Computed values

When B$_{2}$BeIr$_{4}$PtSc$_{2}$ (P4/mbm, No. 127) is calculated with DFT-r2SCAN, the magnetization M is 0.0 μB per atom.
When Fe2P-type GePt$_{2}$ is calculated with DFT-r2SCAN, the calculated E$_{gap}$ is 0.0 eV.